DFT results

Q: What does TASK give for Zn on Si's site near the interface of amorphous SiO2 on amorphous InGaZnO4 (model 2) (1.6 Å into the amorphous SiO2 from interface 2, at a site bonded to 4 O) (remark: one site in one model; a metastable level in HSE06; includes a wider rearrangement of the stack; involves a charge at which the stack's own anions bond to each other; not converged with the cell's size; the same calculation in HSE06 missed its lab check)?
A: The +1/0 CTL referenced to the VBM of amorphous InGaZnO4 is 0.33 eV.